Q: What does r2SCAN+rVV10 give for tricarbonyl(2,3-dimethylbutadiene)ruthenium adsorbed on a full inhibitor layer of 3-hexyne (bound by hexyne → C6H9* + ½ H2; 2.7 per nm²) on bare Cu(111) (1.48 nm² cell)?
A: The shortest H···H distance between the molecule and an inhibitor is 2.19 Å, the Δz of the precursor's Ru from the undisturbed layer's top heavy atom, positive above it is 2.4 Å and the Bader net charge of the adsorbate is -0.02 e.

Q: What does transition-state theory on optB88-vdW//r2SCAN+rVV10 give for (ethylcyclopentadienyl)(pyrrolyl)ruthenium adsorbed on bare TiSi2(001) in the C54 phase (supercell area of 1.57 nm²) (remark: not checked against measurements; the adsorbed molecule has a nearly broken bond; the slab has a lower form)?
A: The Arrhenius desorption activation energy of the intact molecule at 250 °C is 4.25 eV, the log10 of the rate constant for non-dissociative desorption in s⁻¹ at 150 °C is -32.0, the log10 of the rate constant for non-dissociative desorption in s⁻¹ at 250 °C is -22.3, the log10 of the rate constant for non-dissociative desorption in s⁻¹ at 350 °C is -15.8 and the log10 of the rate constant for non-dissociative desorption in s⁻¹ at 450 °C is -11.1.

Task: estimate the transition-state theory on r2SCAN+rVV10 result for the reaction H2O(g) → OH* + H* (dissociative adsorption) at the two atoms of one dimer (bare As and bare As) on bare (001) face of GaAs with the β-type centered (4×4) reconstruction (central dimer of the block, 1.28 nm² surface cell) (remark: this method missed its lab check on barriers).
Answer: log10(rate/s⁻¹) per free site from the gas at 1 Torr, 400 °C -10.3, log10(rate/s⁻¹) per free site from the gas at 1 Torr, 550 °C -7.9, log10(rate/s⁻¹) per free site from the gas at 1 Torr, 700 °C -6.1, log10 k (s⁻¹) for barrier crossing from the adsorbed state, 400 °C -3.5 and log10 k (s⁻¹) for barrier crossing from the adsorbed state, 550 °C -0.8

Q: What does r2SCAN-D4//ωB97X-D3(BJ) give for gaseous BCl3(NHMe2) (name: trichloro(dimethylamine)boron) (remark: not checked against measurements)?
A: The ionization energy without geometry relaxation is 9.64 eV and the adiabatic ionisation potential (AIP) for forming the cation as weakly bound fragments is 8.87 eV.

Q: What does r2SCAN+rVV10 give for a 3-atom Fe cluster on W(110) (lowest form found, unreacted with the surface) (remark: this method missed its lab check)?
A: The energy gain per atom on clustering of isolated adatoms (positive if clustering is favorable) is 0.17 eV, the detachment energy of one atom to an isolated adatom is 0.30 eV, the formation energy per metal atom (reference: bulk metal) is 0.21 eV and the average binding energy per atom of the supported cluster, free-atom reference (positive = bound) is 4.68 eV.

Task: estimate the r2SCAN on r2SCAN+rVV10 geometries result for a C atom (in CHO2; bonded to H and 2 O) of reacted HCOOH (split into CHO2 (on Hf) and H (on O)) on hydroxylated m-HfO2(-111) slab with 2.3 singly coordinated and 2.3 bridge-bonded OH groups per nm² of surface (adsorption density 0.76 nm⁻²) (remark: other products may be lower).
Answer: ground-state Bader charge of C 1.67 e

Q: What does r²SCAN give for one H atom captured in an O vacancy in a-InGaZnO_x (In:Ga:Zn = 5:1:6) (charge: 0, H–Zn bonds: 1.72 Å and 1.79 Å, nearest O to H: 2.59 Å) (remark: a learned potential made the glass)?
A: The Bader charge of H is -0.46 e.

Task: estimate the r2SCAN+rVV10 result for the reaction imidazole → N2C3H3* + H* (by N-H scission, opening one of the surface's Si-O bonds) on amorphous SiO2 with 4.1 OH/nm² (supercell area of 1.45 nm²) (remark: not checked against measurements; one patch of a glass that a learned potential made; the slab has a lower form).
Answer: E(adsorbed products) − E(separated reactants) -0.16 eV

Task: estimate the PBEsol result for the band of the Hf-N stretch of N bonded to two C and Hf (mixed with the rock of CH3 bonded to C; skeletal bend at N bonded to two C and Hf; 3 modes per cell) at the reacting site after the step Si-H* + Hf(NEtMe)4 → Si-Hf(NEtMe)3* + HNEtMe on H/Si(100)-(2×1) at 1 ML coverage (one H on each dimerized Si) (simulation cell of 1.2 nm²) (remark: the product may have lower forms).
Answer: intensity-weighted mean harmonic frequency 565 cm-1

Q: What does ωB97M-V//ωB97X-D3(BJ) give for the gas-phase dissociative electron attachment e⁻ + AlMe(OH2) → Al(OH2)⁻ (rearranged) + CH3 (remark: not checked against measurements)?
A: The thermochemical onset at 0 K is 0.29 eV.

Task: estimate the ωB97M-V//ωB97X-D3(BJ) result for the gas-phase dissociation HfCl2(NEt2)⁺ (rearranged) → HfCl(NEt2) + Cl⁺ (remark: not checked against measurements; the spin-orbit correction may lower a closed shell slightly too much).
Answer: ΔE of dissociation at 0 K 11.84 eV

Task: estimate the a mean-field microkinetic model on r2SCAN+rVV10//rev-vdW-DF2 (worse than guessing on published processes) result for thermal-mode ALD of Al3Ti, step 1 TiCl4, step 2 Al(CH3)2Cl, step 3 H2, on the Al-terminated Al3Ti(110) growth surface (doses: 10 Pa for 2 s then 100 Pa for 10 s then 100 Pa for 10 s, with 5 s purges) (remark: this model missed its lab check; saturation is unsure, as dense layers rebuild the surface; no growth of Al3Ti; that may be false, as this functional puts deposition too far uphill).
Answer: net growth per cycle (GPC) of Al at 100 °C 0.00 atoms/nm² and net growth per cycle (GPC) of Ti at 100 °C 0.00 atoms/nm²

Q: What does r2SCAN ΔSCF on r2SCAN+rVV10 geometries give for a C atom (bonded to 2 H, C and Al; C-C 1.53 Å, C-Al 1.96 Å) of intact adsorbed AlEt3 on bare a-InGaZnO4 surface (adsorption density 0.86 nm⁻²) (remark: its lab check passed, but had no case like this; one small patch, and a learned potential made the glass; at best metastable, as a reacted form is lower)?
A: The C 1s BE (vs. E_vac of the adsorbate-free surface, one-point calibration to experiment) is 289.14 eV.

Q: What does RPBE give for tungsten carbide (space group P-6m2, no. 187) (WC structure, sheared on the (10-10) plane in the [-12-10] direction, all other stresses zero) (remark: not checked against measurements)?
A: The engineering shear strain γm corresponding to the stress maximum is 28 %.

Q: What does r2SCAN+rVV10 give for the reaction O-H* + Hf(NMe2)4 → O-Hf(NMe2)3* + HNMe2 (Hf(NMe2)4 = tetrakis(dimethylamido)hafnium) at a full inhibitor layer of 3-hexyne (bound by hexyne + H* → C6H11*; 2.8 per nm²) on Cu2O(100) with 5.6 bridging OH per nm² (a model of copper's native oxide) (1.43 nm² cell) (remark: not checked against measurements)?
A: The ΔE‡ relative to the separated reactants is 1.08 eV, the activation barrier from the adsorbed state is 1.67 eV, the E(adsorbed products) − E(separated reactants) is 0.97 eV and the ΔEr for non-interacting reactants going to non-interacting products is 0.37 eV.

Task: estimate the r2SCAN+rVV10 result for the 180° domain wall on the (11-20) plane in wurtzite Al0.750Sc0.125Y0.125N (armchair inversion domain boundary, single random configuration of 240 sites).
Answer: single-domain lattice parameter a 3.248 Å and unit-cell parameter c in the single-domain state 5.079 Å

Task: estimate the r2SCAN+rVV10 result for the reaction [C4H9S]* + Ru(tmm)(CO)3 → [C4H9S]Ru(tmm)(CO)2* + CO (Ru(tmm)(CO)3 = tricarbonyl(trimethylenemethane)ruthenium) at a full inhibitor layer of butanethiol (bound by BuSH + OH* → C4H9S* + H2O; 3.8 per nm²), less one molecule per cell, on Ru(0001) surface covered by disordered RuO2 with 3.8 OH/nm² (Ru native-oxide model) (supercell area of 1.57 nm²) (remark: an unconfirmed saddle; one patch of a glass that a learned potential made; the reference layer relaxed to a lower form).
Answer: Bader partial charge on the reacting S atom in the transition-state structure -0.15 e, Bader partial charge on the reacting Ru atom in the transition-state structure 0.82 e and Bader partial charge on the reacting C atom in the transition-state structure 1.14 e

Q: What does RPBE give for Si3N4 (space group P63/m) (β-Si3N4-type structure, in uniaxial strain normal to (11-20), lateral lattice held) (remark: not checked against measurements)?
A: The theoretical strength in uniaxial strain, taken at the first true-stress peak is 49.9 GPa and the engineering tensile strain at peak stress is 19.3 %.

Q: What does LAK on r2SCAN geometries give for an O atom (neighbours Ga at 1.83 Å (which has 4 O), Ga at 1.87 Å (4 O), In at 2.27 Å (6 O); 2.13 Å from the defect) at an O vacancy (charge +2; the missing O was bonded to 1 In and 2 Ga; nearest metals Ga at 2.0 Å, Ga at 2.1 Å, In at 2.2 Å, Ga at 3.2 Å and In at 3.2 Å) in amorphous oxide of In and Ga in the atomic ratio 3:1 (remark: such values missed their lab check; a learned potential made the glass)?
A: The ¹⁷O QCC (C_Q) is 4.91 MHz and the EFG asymmetry parameter η is 0.43.

Task: estimate the CCSD(T)//ωB97X-D3(BJ) result for the gas-phase dissociative electron attachment e⁻ + Bi(OMe)3 → Bi(OMe)2⁻ + OCH3 (remark: not checked against measurements).
Answer: thermochemical onset at 0 K 1.33 eV

Q: What does PBEsol give for Gd-doped wurtzite AlN with Gd on 8.33% of cation sites ((0001) film, equibiaxial strain -1%, one SQS realization, cell contents Al44Gd4N48) (remark: not checked against measurements)?
A: The static dielectric tensor component ε11 = ε22 at constant strain (3 ∥ c) is 8.96 and the ε∥(0) for E ∥ c at fixed strain is 10.73.

Task: estimate the DD-RSH-CAM result for the H interstitial in HZO (space group Cmmm, no. 65) (remark: this charge state isn't settled).
Answer: nearest-neighbour H–Hf distance, charge state -2 1.95 Å and nearest-neighbour H–Hf distance, charge state -3 2.04 Å

Q: What does r2SCAN+rVV10 give for one Ne atom on free-standing pristine monolayer 1T-PtSe2 (at the transition state for passing through) (remark: bonds of the sheet break open; may not be converged)?
A: The E_def(sheet) is 3.85 eV.

Q: What does HISS give for interstitial hydrogen near the interface between amorphous SiO2 and amorphous InGaZnO4 in model 2 (5.0 Å from interface 2 in a-SiO2, bonded to 1 O for q = +1 and to 1 Si for q = -1) (remark: one site in one model; one charge is only metastable; the same calculation in HSE06 missed its lab check)?
A: The ε(+1/0) − E_VBM, a-InGaZnO4 is 5.73 eV and the ε(+1/-1) − E_VBM, a-InGaZnO4 is 4.08 eV.

Task: estimate the ωB97X-D3(BJ) result for the gas-phase oxidative addition of H2O to CuCl to form CuH(OH)Cl (remark: a species has a lower, rearranged form; a species is a high-lying triplet, not what would really form).
Answer: entropy of reaction at 298 K and 1 bar -98.0 J/(mol K) and reaction zero-point energy change ΔE_ZPE -12.0 kJ/mol

Task: estimate the rev-vdW-DF2 result for solid-phase Zr(C5H5)2Cl2 (molecular solid, P-1, 4 f.u. per primitive cell).
Answer: Zr-Cl bond length (avg.) 2.457 Å, Zr-C bond length (avg.) 2.519 Å, nearest Cl–H distance between neighboring molecules 2.63 Å, shortest nonbonded C...C distance between molecules 3.21 Å and shortest nonbonded H...H distance between molecules 2.14 Å

Task: estimate the r2SCAN+rVV10 result for W/ZrN(100) (single adatom, bare surface) (remark: the program warned about an electronic state).
Answer: dTS(ad–N), shortest, lowest-barrier hop 2.08 Å, hTS of the easiest hop (zero at the clean surface's outermost atom) 1.59 Å, Bader charge at the saddle point for the most favorable hop 0.14 e and magnitude of the Hirshfeld atomic spin population N↑ − N↓ of the adatom at the easiest hop's saddle point 1.34 μ_B

Q: What does PBE0-D3(BJ)/SMD//B3LYP-D4 with 12 explicit outer waters give for the aqueous equilibrium [Fe(C2H7NO)(H2O)5]³⁺ ⇌ [Fe(C2H6NO)(H2O)4]²⁺ + H2O + H⁺ (ligand, in any protonation state: ethanolamine) (remark: the same calculation in ωB97M-V/SMD missed its lab check; the method's mean absolute error on like measurements is 2.2 log units)?
A: The acid dissociation constant (pKa) at 25 °C is 0.7.

Q: What does RPBE//rev-vdW-DF2 give for the reaction Mo((CH3)3CN)2Cl2(g) → Mo(s) + 2 CH3C(CH2)CH3(g) + Cl2(g) + H2(g) + N2(g) (remark: this method missed its lab check, putting depositions too far uphill)?
A: The reaction energy without zero-point or thermal corrections is 3.94 eV, the Gibbs free energy change at 200 °C for gaseous reactants and products each at 1 bar is 0.72 eV, the Gibbs free energy change at 300 °C for gaseous reactants and products each at 1 bar is 0.14 eV and the Gibbs free energy change at 400 °C for gaseous reactants and products each at 1 bar is -0.44 eV.

Q: What does HISS give for an O-O dimer formed by self-trapped holes (peroxide, defect charge +2) in a-In2O3 (average over VBM sites, EF at the CBM, referenced to the pristine film) (remark: a learned potential made the glass; not checked against measurements, and a related check on crystals missed)?
A: The defect formation energy, q = +2 is 3.06 eV.

Q: What does ωB97M-V//ωB97X-D3(BJ) give for the gas-phase ion-pair formation e⁻ + Mo(NtBu)2Br2 → Mo(NtBu)2Br⁺ + Br⁻ + e⁻ (remark: not checked against measurements)?
A: The thermochemical onset at 0 K is 7.55 eV.

Q: What does ωB97X-D3(BJ) give for gaseous NiH(OH)(PF3)3 (remark: a species has a lower, rearranged form)?
A: The net dipole moment is 1.79 D.